The recoil ejection of MoBr from the surface of initially adsorbate-free Mo(110) slab with Br added at an areal density of 4.8 nm⁻² (outward-normal kick to the whole MoBr group incl. shared ligands, 10 Mo-Mo and 2 Br-Mo bonds to the surface, Mo 2.13 Å below the highest atom, 0.84 nm² cell, 0 K, single trajectory at 9.63 eV recoil) was studied in r2SCAN molecular dynamics, where its Δz of MoBr at 16.52 fs equals 0.520 Å, its Δz of MoBr at 34.82 fs equals 1.05 Å, its Δz of MoBr at 55.21 fs equals 1.57 Å, its Δz of MoBr at 74.14 fs equals 2.00 Å, its Δz of MoBr at 103.08 fs equals 2.56 Å and its Δz of MoBr at 132.84 fs equals 3.04 Å.
Within RPBE on r2SCAN geometries, amorphous Ru50Zr50 with one Ru atom replaced by Ga (average over sites) (remark: not checked against measurements; a learned potential made the glass; sites were chosen for an easy hop of the host's atom) is found to have an activation barrier for a jump into an adjacent vacant Ru site of 1.04 eV.
The nitrogen-indium pair (N_{O}–In_{Hf}) in monoclinic HfO2 in No. 14 (charge -1, spin 1/2, on the O site with 3 Hf at a mean 2.08 Å, about C1 symmetry, nucleus: Hf with 6 O at 2.04 to 2.23 Å and 1 N at 2.10 Å, 2.1 Å from the atom with the most spin) was studied in HSE (remark: this charge is never the stable one; the isotropic part lacks core polarization), where its isotropic component of the ¹⁷⁷Hf hyperfine tensor equals -25.7 MHz and its ¹⁷⁷Hf dipolar HFC A_dip (A∥ = A_iso + 2A_dip) equals 1.06 MHz.
Within r2SCAN on HSE06 geometries, iron substituting for germanium (Fe_{Ge}) in rutile GeO2 in No. 136 (charge 0, spin 1, about D2h symmetry, nucleus: Ge with 6 O at 1.87 to 1.91 Å, 2.86 Å from the atom with the most spin, mean of 2 alike) (remark: the isotropic part lacks core polarization) is found to have an a_iso(⁷³Ge) of 3.71 MHz and a b(⁷³Ge) (hyperfine tensor with A∥ = a + 2b) of -0.10 MHz.
The etch step *SnF + *O + HF(g) + H2O(g) → *SnF-F + *O-H + H2O(g), where F is shared with Sn and Sn (HF splitting its H-F bond over SnF and O, with H2O as the proton's relay) on fluorinated rutile SnO2(110), with 4.7 terminal F and 4.7 bridging F per nm² (1.29 nm² cell) was studied in r2SCAN+rVV10 (remark: not checked against measurements; a barrierless path may exist; a higher saddle may lie on the way; sensitive to the slab's thickness; the products lie above the transition state; the saddle covers only a later part of the step), where its forward activation energy, relative to the initial state (IS) equals 0.17 eV and its TS energy relative to separated reactants equals -1.15 eV.
Within r2SCAN+rVV10, initially bare 4H-SiC(11-20) after adsorption of 18.6 Cl per nm² (1.07 nm² surface cell) (remark: a rebuilt layer, which a real surface needn't reach; from a provisional projection) is found to have a ⟨ICOHP⟩ of intact Si–C back bonds before modification (lifted surface Si bearing 3 added Cl) of -9.28 eV and a mean ICOHP per surviving Si–C back bond on the modified surface (lifted surface Si bonded to 3 of the added Cl atoms) of -7.08 eV.
Within RPBE//rev-vdW-DF2, SiH3SiH2/CH2CHCH2-covered δ-Ni2Si(100) (b < a < c, Ni-terminated, 2.9 CH2CHCH2/nm²) (surface cell area 1.05 nm²) (remark: the same calculation in rev-vdW-DF2 missed its lab check on clean surfaces; the layer rearranges into a higher form than its reference, and a lower one may exist; an adsorbate has partly split; a bond is so stretched that an adsorbate may be little more than its pieces) is found to have a ΔΔE_ads vs. clean surface (positive = weaker binding) of 1.39 eV.
a single Sb adatom on bare GaAs(110) was studied in transition-state theory on HSE06//r2SCAN+rVV10 with r2SCAN+rVV10's prefactor (remark: the same calculation in r2SCAN+rVV10 missed its lab check on barriers), where its per-path rate constant for hopping in the lowest-barrier direction at 25 °C equals 470000 s⁻¹, its per-path rate constant for hopping in the lowest-barrier direction at 100 °C equals 1e+07 s⁻¹, its per-path rate constant for hopping in the lowest-barrier direction at 250 °C equals 3.3e+08 s⁻¹ and its per-path rate constant for hopping in the lowest-barrier direction at 400 °C equals 2.3e+09 s⁻¹.
the reactant complex of the gas-phase ligand exchange Mo((CH3)3CN)2Cl2 + SiH3N(CH3)2 → Mo((CH3)3CN)2(N(CH3)2)Cl + SiH3Cl (spin-zero state) was studied in ωB97M-V//ωB97X-D3(BJ) (remark: not checked against measurements), where its enthalpy at 298 K with respect to the infinitely separated reactants equals -54.0 kJ mol⁻¹.
Mn at the (20-21)[1-210] symmetric tilt grain boundary in hcp Ru (one solute atom per 0.72 nm²) was studied in r²SCAN (remark: this method missed its lab check), where its lowest segregation energy, referenced to a substitutional site in bulk Ru (negative values favour segregation) equals -0.41 eV.
The reaction N-AlMeCl* + NH2 → N-AlMe(NH2)* + Cl (ligand's substitution by a radical; following N-H* + AlMe2Cl → N-AlMeCl* + CH4; the grafted Al is bonded to one N and one NH2 of the surface) on AlN(10-10), with one NH2 on each top Al and one H on each top N (0.93 nm² cell) was studied in HSE06-D3(BJ)//r2SCAN+rVV10 (remark: not checked against measurements), where its E_act (adsorbed reactants → TS) equals 0.73 eV, its ETS relative to the separated reactants equals 0.53 eV, its reverse barrier height measured from the adsorbed product state equals 1.00 eV and its overall barrier Eb (biggest climb from any state to a downstream state, up to and including desorption) equals 1.28 eV.
Within r2SCAN+rVV10, polar orthorhombic Hf0.5Zr0.5O2 with Ce substituting for 12.5% of the cations ((001)-oriented film at -2% epitaxial strain, biaxial, one Hf14Zr14Ce4O64 special quasirandom structure, uniform switching in which polar layers become spacers and vice versa) is found to have a saddle-point volume per cation site of 33.54 Å3 and a calculated bandgap (at the transition state) of 2.55 eV.